Calculated properties

compound, symmetry, theory, result
Be7CdMg8Te16, "I-4, no. 82", HSEsol, density 4.52 g/cm³; energy above competing phases 40 meV/atom
ZrIrSb, F-43m, r2SCAN, density 10.61 g/cm³; energy above competing phases -350 meV/atom; cohesive energy 6.23 eV/atom